amorphous In-Ga-O with In:Ga = 1:2, O atom (bonded to 3 Ga at 1.87 to 2.09 Å), defect-free, quenched sample 4 | r²SCAN with semicore states (remark: such values missed their lab check; a learned potential made the glass) | C_Q(¹⁷O) 3.66 MHz
amorphous In-Ga-Zn oxide (In:Ga:Zn = 2:3:1), O atom (bonded to 3 Ga at 1.87 to 1.95 Å), defect-free, quenched sample 4 | r²SCAN with semicore states (remark: such values missed their lab check; a learned potential made the glass) | C_Q(¹⁷O) 5.67 MHz
amorphous 2:1:1 indium-gallium-zinc oxide, O atom (bonded to 3 In and 1 Ga; 2.61 Å from the defect) at an O vacancy holding one H (charge -1; as H on metal; the missing O was bonded to 3 In and 1 Zn; nearest metals In at 1.8 Å, In at 2.1 Å, Zn at 2.2 Å, In at 2.3 Å and Ga at 3.2 Å) | LAK on r²SCAN geometries (remark: such values missed their lab check; a learned potential made the glass; it may ionize in a larger cell; metals trap two of the electrons, and in HSE06 such forms are almost never as stable as charge +1) | C_Q(¹⁷O) -1.89 MHz
am-Ga₂O₃, O atom (bonded to 3 Ga; 2.79 Å from the defect) (the higher in coupling of 2 such) at an O vacancy holding one H (charge +1; as H on metal; the missing O was bonded to 3 Ga; nearest metals Ga at 1.9 Å, Ga at 2.2 Å, Ga at 2.2 Å, Ga at 3.2 Å and Ga at 3.4 Å) | LAK on r²SCAN geometries (remark: such values missed their lab check; a learned potential made the glass) | C_Q(¹⁷O) 6.10 MHz
amorphous 3:2:1 indium-gallium-zinc oxide, O atom (bonded to 1 In and 2 Ga; 3.47 Å from the defect) at an O vacancy holding two H (charge +2; as one H on metal and a hydroxyl; the missing O was bonded to 1 In, 1 Ga and 1 Zn; nearest metals Zn at 1.9 Å, Ga at 1.9 Å, In at 2.3 Å, Ga at 3.3 Å and In at 3.7 Å) | LAK on r²SCAN geometries (remark: such values missed their lab check; a learned potential made the glass) | C_Q(¹⁷O) 5.09 MHz
amorphous 2:1:3 indium-gallium-zinc oxide, O atom (bonded to 3 In and 1 Zn at 1.87 to 2.23 Å), defect-free, quenched sample 5 | r²SCAN with semicore states (remark: such values missed their lab check; a learned potential made the glass) | C_Q(¹⁷O) 2.33 MHz
amorphous In-Zn-O with In:Zn = 1:5, O atom (bonded to 1 In and 3 Zn at 1.95 to 2.26 Å), defect-free, quenched sample 6 | LAK on r²SCAN geometries (remark: such values missed their lab check; a learned potential made the glass) | C_Q(¹⁷O) -1.63 MHz
amorphous In-Ga oxide (In:Ga = 1:1), O atom (neighbours Ga at 1.90 Å (which has 3 O), In at 2.10 Å (6 O), In at 2.17 Å (6 O); 2.13 Å from the defect) at an O vacancy (charge 0; the missing O was bonded to 1 In and 2 Ga; nearest metals Ga at 1.5 Å, Ga at 1.7 Å, In at 2.3 Å, In at 3.5 Å and In at 3.6 Å) | HSE06 on r²SCAN geometries (remark: such values missed their lab check; a learned potential made the glass) | C_Q(¹⁷O) 4.79 MHz | electric field gradient asymmetry parameter 0.66
amorphous In-Zn-O with In:Zn = 2:1, O atom (bonded to 2 In and 2 Zn; 3.75 Å from the defect) at interstitial H (charge -1; as a hydroxyl; nearest metals Zn at 2.2 Å, In at 2.3 Å, In at 2.4 Å, In at 2.6 Å and Zn at 2.7 Å) | LAK on r²SCAN geometries (remark: such values missed their lab check; a learned potential made the glass; it may ionize in a larger cell; metals trap two of the electrons, and in HSE06 such forms are almost never as stable as charge +1; includes a lasting rearrangement of the glass) | C_Q(¹⁷O) 5.62 MHz
amorphous 1:3:6 indium-gallium-zinc oxide, O atom (bonded to 1 In and 3 Zn at 1.94 to 2.29 Å), defect-free, quenched sample 7 | LAK on r²SCAN geometries (remark: such values missed their lab check; a learned potential made the glass) | C_Q(¹⁷O) 2.79 MHz
amorphous In-Ga-Zn oxide (In:Ga:Zn = 1:3:2), O atom (bonded to 2 Ga and 1 Zn; 1.67 Å from the defect) at interstitial H (charge +1; as a hydroxyl; nearest metals Ga at 2.4 Å, Ga at 2.5 Å, Ga at 2.5 Å, Zn at 2.6 Å and In at 3.1 Å) | HSE06 on r²SCAN geometries (remark: such values missed their lab check; a learned potential made the glass) | C_Q(¹⁷O) 3.66 MHz
amorphous Ga-Zn oxide (Ga:Zn = 5:1), O atom (bonded to 3 Ga; 3.11 Å from the defect) at interstitial H (charge +1; as a hydroxyl; nearest metals Ga at 2.4 Å, Ga at 2.5 Å, Ga at 2.9 Å, Ga at 3.0 Å and Ga at 3.0 Å) | HSE06 on r²SCAN geometries (remark: such values missed their lab check; a learned potential made the glass) | C_Q(¹⁷O) 4.94 MHz